With HSE06 hybrid DFT, we obtain for the (001) face of VBa2O4 (space group I4/mmm) (13.3 Å slab) a largest spin moment on one atom of 0.976 μB. Calculations on Al-site Ga (GaAl) (site 2 of 3) in Al4Pd3PtLa2 (space group P-4m2) (sublattice concentration 1/16) with r2SCAN meta-GGA yield a substitution energy of 0.08 eV.